Computed values

pristine W(110), surface W atom (bonded to 10 W, and to C and O of the adsorbate; 0.1 Å above the adsorbate-free surface's top heavy atom; one of 6 alike) beside the adsorbed product of the step CCTBA → CO* + C11H10Co2O5* (CCTBA dissociates at its Co-C bond), coverage 0.88 per nm² by RPBE ΔSCF on r2SCAN+rVV10 geometries (remark: its lab check passed, but had no case like this; the product may have lower forms) → W 4f7/2 core-level binding energy (CLBE, Fermi-level reference, aligned to one measured peak) 31.31 eV, W 4f7/2 chemical shift referenced to the substrate's own W 4f7/2 line -0.08 eV